* ordered Ta0.625Nb0.375 (P4/mmm): DFT-r2SCAN bulk modulus 192 GPa
* Ga2YCa (P4/mmm): DFT-r2SCAN volume 23.4 Å³ per atom
* MgZr3N (Pm-3m): DFT-r2SCAN plasma frequency 3.73 eV, rms Fermi velocity 4.64 ×10⁵ m/s, resistivity times mean free path 16.6 ×10⁻¹⁶ Ω m²
* Ga2Pt2YSr (P-3m1): DFT-r2SCAN width of hyperbolic range 0.00 eV, mean interband ε2 from 800 to 2500 nm 24
* La4FeSn8 (Pmm2): DFT-r2SCAN field gradient Vzz (Fe) 1.33 ×10²¹ V/m², field gradient's asymmetry (Fe) 0.62
* Sn3Rh4MgY2 (P-4m2): DFT-r2SCAN electrons per atom (filled shells, Sn 5p) 2.9, band centre from the Fermi level (filled shells, Sn 5p) -3.27 eV
* Ag4Rb3Br9 (R-3m): r2SCAN+rVV10 states at the Fermi level 0.24 per eV per atom
* ReSrKH9 (Pnma): DFT-r2SCAN reflectance (450 nm) 10 %, reflectance (550 nm) 18 %, reflectance (633 nm) 19 %, reflectance (650 nm) 22 %
* C10H8BiCl3N2 (P-1): r2SCAN+rVV10 elastic constant (C45) -1.5 GPa, elastic constant (C46) -0.6 GPa, elastic constant (C56) 1.1 GPa
* CsCN5 (P2_1/c): DFT-r2SCAN mean Bader basin volume (Cs) 37.6 Å³, mean Bader basin volume (C) 5.6 Å³, mean Bader basin volume (N) 14.2 Å³
* ordered ReSe0.5S1.5 (P-1): DFT-HSE06 theoretical least direct gap 1.69 eV, theoretical band gap with spin-orbit coupling 1.48 eV, theoretical least direct gap with spin-orbit coupling 1.48 eV
* PbS2C2N2 (C2/c): r2SCAN+rVV10 electron mass (along b) 0.63 m_e, electron mass (along [10−1]) 0.84 m_e, electron mass (at 10° from [101]) 2.8 m_e